First-principles data

[r²SCAN] RbKSr2Sb2 (P4mm): highest zone-centre vibration of the computed cell = 154.7 cm⁻¹